Computed values

Formula; Space group; Functional; Aggregate shear-wave velocity V_S [km/s]; Debye temperature from elastic constants [K]
ZnInGaTe4; I-4; PBE; 1.723; 177.1